ordered InP0.625Sb0.375 in Pm, neutral antisite Sb on the In sublattice (site 6 of 8), 32-atom host supercell, chemical potentials taken from the elemental phases by SevenNet-l3i5 (machine-learned potential) -> defect formation energy 1.1 eV
VTa2NbC4 in R3m, neutral V vacancy, 32-atom cell, from the pure elements by TM (remark: doubtful: it includes the strain energy of another functional's geometry) -> defect formation energy 4.9 eV
Al3AgSc4 in Pmmm, neutral antisite Al on the Sc sublattice (next to 8 Al), 32-atom host supercell, chemical potentials taken from the elemental phases by LDA (remark: doubtful: it includes the strain energy of another functional's geometry) -> defect formation energy 1.1 eV
GaCuTi4N2 in P-6m2, neutral antisite Ga on the N sublattice, 32-atom host supercell, chemical potentials taken from the elemental phases by LDA (remark: doubtful: it includes the strain energy of another functional's geometry) -> defect formation energy 7.4 eV
W5Nb3 in Im-3m, neutral W vacancy (next to 8 W), 32-atom cell, Nb-rich growth conditions by r²SCAN+rVV10 (remark: doubtful: it includes the strain energy of another functional's geometry) -> defect formation energy 5.5 eV
PtHf2Si2 in P4/mbm, neutral antisite Pt on the Hf sublattice, 40-atom host supercell, chemical potentials taken from the elemental phases by r²SCAN+D3(BJ)-ATM -> defect formation energy 1.8 eV
Au4Ag4Sn in I4/mmm, neutral Ag vacancy, 27-atom cell, from the pure elements by r²SCAN -> defect formation energy 0.6 eV
Cs3PS3 in R3m, neutral Li interstitial, 56-atom host supercell, chemical potentials taken from the elemental phases by r²SCAN -> defect formation energy 0.3 eV
TiSnS4 in P2221, neutral S-on-Sn antisite, 24-atom cell, from the pure elements by GGA-PBEsol -> defect formation energy 1.6 eV
Rb2GeCl4Br2 in I4/mmm, neutral Rb vacancy, 36-atom host supercell, chemical potentials taken from the elemental phases by BLYP+D3 (remark: doubtful: it includes the strain energy of another functional's geometry) -> defect formation energy 6.4 eV
Sn2Ge4SeTe5 in Pm, neutral Te vacancy (site 3 of 5), 24-atom host supercell, chemical potentials taken from the elemental phases by r²SCAN (remark: doubtful) -> defect formation energy 1.2 eV
GaCuPd6 in P4/mmm, neutral Cu vacancy, 32-atom host supercell, chemical potentials taken from the elemental phases by SOGGA (remark: doubtful: it includes the strain energy of another functional's geometry) -> defect formation energy 1.9 eV
Cu5Ag in P4/mmm, neutral Cu vacancy (site 1 of 3), 54-atom cell, Ag-rich growth conditions by MACE-MPA-0 (machine-learned potential) -> defect formation energy 1.1 eV
ZnAu3Y4 in P4/mmm, neutral antisite Au on the Zn sublattice, 32-atom host supercell, chemical potentials taken from the elemental phases by GGA-PBEsol -> defect formation energy -0.9 eV
Pb7S3SeTe3 in Cm, neutral Pb vacancy (site 6 of 7), 42-atom host supercell, chemical potentials taken from the elemental phases by MACE-MPA-0 (machine-learned potential) -> defect formation energy 1.3 eV
V2HfP in Cmcm, neutral vanadium vacancy, 24-atom host supercell, chemical potentials taken from the elemental phases by MS-B86bl (remark: doubtful: it includes the strain energy of another functional's geometry) -> defect formation energy 3.0 eV
GaIn5PSb5 in Cm, neutral In vacancy (site 1 of 5), 36-atom host supercell, chemical potentials taken from the elemental phases by r²SCAN+D3(BJ) (remark: doubtful) -> defect formation energy 2.5 eV
ZnRh4Ge2 in P4/mmm, neutral Zn vacancy, 28-atom host supercell, chemical potentials taken from the elemental phases by HSE (remark: doubtful: it includes the strain energy of another functional's geometry) -> defect formation energy 1.7 eV
Na5HCl4 in I4/mmm, neutral F interstitial, 30-atom host supercell, chemical potentials taken from the elemental phases by SevenNet-0 (machine-learned potential) -> defect formation energy -1.9 eV
Ti2ZrCaO7 in C2, neutral interstitial O, 33-atom host supercell, chemical potentials taken from the elemental phases by HSE -> defect formation energy 0.9 eV
Pt3Nb2S6Se4 in P3m1, neutral antisite Pt on the S sublattice (site 3 of 6), 45-atom host supercell, chemical potentials taken from the elemental phases by SevenNet-0 (machine-learned potential) (remark: doubtful: it includes the strain energy of another functional's geometry) -> defect formation energy 0.8 eV
NiYbC2 in Amm2, neutral C vacancy, 32-atom host supercell, chemical potentials taken from the elemental phases by r²SCAN (remark: doubtful: it includes the strain energy of another functional's geometry) -> defect formation energy 2.4 eV
K3ZrNb2O9 in P-3m1, neutral K vacancy (site 1 of 2), 30-atom cell, from the pure elements by GGA-PBEsol -> defect formation energy 4.7 eV
Hf3SrN4 in P63/mmc, neutral interstitial Sr, 48-atom host supercell, chemical potentials taken from the elemental phases by r²SCAN+SOC (remark: doubtful: it includes the strain energy of another functional's geometry) -> defect formation energy 10.0 eV